First-principles data

gamma TiAl, at 6 GPa by r2SCAN -> basal-plane ρe-ph at 300 K 13.19 μΩ-cm, e-ph resistivity at 300 K (I ∥ c) 23.81 μΩ-cm, electron-phonon coupling parameter 0.380, electron MFP at 300 K 6.561 nm [measured: TiAl (phase not stated) at ambient pressure: resistivity = 48.5 μΩ cm (fused sample)]
BaAu2 intermetallic (P6/mmm) by r2SCAN -> basal-plane ρe-ph at 300 K 15.42 μΩ-cm, e-ph resistivity at 300 K (I ∥ c) 31.67 μΩ-cm, electron-phonon coupling parameter 0.286, electron MFP at 300 K 13.77 nm